Computed values

W-site Pt in free-standing 2H-WSe₂ single layer
functional: hybrid DFT (HSE06)
remark: a hybrid suits the metal reservoir poorly; a lower bound, as the guest's own compounds aren't counted; not checked against measurements
formation energy of the neutral defect under W-rich conditions, with μ_Pt referenced to fcc Pt: 3.58 eV
formation energy of the neutral defect under Se-rich conditions, with μ_Pt referenced to fcc Pt: 1.64 eV